Computed values

Compound, Symmetry, Case, Theory, Remark, "Electronic density of states at the Fermi energy, N(E_F) [states/(eV atom)]", Total energy per atom referenced to the perfect lattice [eV per atom]
Al3Zr, Pm-3m, "antisite disorder, long-range order parameter 0.00, where 1 is ordered and 0 random", LDA on PBEsol geometries, "the lattice partly rebuilt itself on relaxing; a cell changed shape, which a film might not allow", 0.49, 0.250